First-principles data

With r2SCAN-D4//ωB97X-D3(BJ), we obtain for the reactant complex of the gas-phase oxidative addition Rh(EtCp)(CO) + HCl → RhH(EtCp)Cl(CO) (2S+1 = 1) (remark: not checked against measurements) a H − H(separated reactants) at 298 K of -68.2 kJ/mol.
With PW6B95-D3(BJ)//ωB97X-D3(BJ), we obtain for the reactant complex of the gas-phase protolysis Rh(acac)(cod) + N2H4 → Rh(NH2NH)(cod) + Hacac (singlet; Hacac: acetylacetone (enol), acac: acetylacetonate, cod: 1,5-cyclooctadiene) (remark: not checked against measurements) a H − H(separated reactants) at 298 K of -26.0 kJ/mol.
With PBE0-D3(BJ)//ωB97X-D3(BJ), we obtain for an intermediate in the gas-phase ligand-exchange reaction TiF4 + AlH(CH3)2 → TiHF3 + Al(CH3)2F (singlet, both breaking and forming bonds present) (remark: not checked against measurements) a H − H(separated reactants) at 298 K of -96.5 kJ/mol.
Calculations on the reactant complex for gas-phase oxidative addition of CH3CH2I to Ru(C6H6) to give Ru(C2H5)(C6H6)I (in the S = 1 spin state) with PBE0-D3(BJ)//ωB97X-D3(BJ) (ωB97X-V for some structures) (remark: not checked against measurements) yield a H − H(separated reactants) at 298 K of -97.2 kJ/mol.
With PBE0-D3(BJ)//ωB97X-D3(BJ), we obtain for an intermediate of the gas-phase reaction RuCp2 + Si(OH)3(Si(OH)3) → Ru(Si(OH)3)Cp + Si(OH)3(cyclo[CHCHCHCHCH]) (singlet, whose only reacting bonds are the old Ru-C and the new Ru-Si; second reactant: a molecular model of an oxygen vacancy, which is an Si-Si bond; surface modeled: silica) (remark: not checked against measurements) a H − H(separated reactants) at 298 K of 10.5 kJ/mol.
Calculations on the product complex for the gas-phase ligand-exchange reaction AlH(CH3)2 + BCl3 → AlH(CH3)Cl + BCl2CH3 (2S+1 = 1) with ωB97M-V//ωB97X-D3(BJ) (remark: not checked against measurements) yield a H − H(separated reactants) at 298 K of -209.4 kJ/mol.
With ωB97M-V//ωB97X-D3(BJ), we obtain for the reactant complex of the gas-phase protolysis BCl3 + NH3 → BCl2NH2 + HCl (singlet) (remark: not checked against measurements) a H − H(separated reactants) at 298 K of -101.5 kJ/mol.
Calculations on an intermediate in the gas-phase ligand-exchange reaction Ta(CH3O)5 + BH3 → TaH(CH3O)4 + BH2OCH3 (singlet, both breaking and forming bonds present) with PW6B95-D3(BJ)//ωB97X-D3(BJ) (remark: not checked against measurements) yield a H − H(separated reactants) at 298 K of -145.0 kJ/mol.
Calculations on the product complex of the gas-phase ligand exchange Mo(N(CH3)2)4 + BH3 → MoH(N(CH3)2)3 + BH2N(CH3)2 (2S+1 = 1) with PW6B95-D3(BJ)//ωB97X-D3(BJ) (ωB97X-V for some structures) (remark: not checked against measurements) yield a H − H(separated reactants) at 298 K of -154.2 kJ/mol.
Calculations on the pre-reactive complex for the protonolysis reaction SiH3N(CH3)2 + HCl → SiH3Cl + HN(CH3)2 in the gas phase (2S+1 = 1) with PBE0-D3(BJ)//ωB97X-D3(BJ) (remark: not checked against measurements) yield a H − H(separated reactants) at 298 K of -38.7 kJ/mol.
With ωB97M-V//ωB97X-D3(BJ), we obtain for the pre-reactive complex for the protonolysis reaction MoOCl3 + CH3OH → MoO(CH3O)Cl2 + HCl in the gas phase (doublet state) (remark: not checked against measurements) a H − H(separated reactants) at 298 K of -102.2 kJ/mol.
Calculations on an intermediate local minimum on the potential energy surface for the gas-phase addition WO2Cl2 + NH3 → W(NH2O)(OH)Cl2 (singlet, whose only reacting bonds are the old H-N and the new N-O) with PBE0-D3(BJ)//ωB97X-D3(BJ) (remark: not checked against measurements; strong spin-orbit coupling is left out) yield a H − H(separated reactants) at 298 K of 368.6 kJ/mol.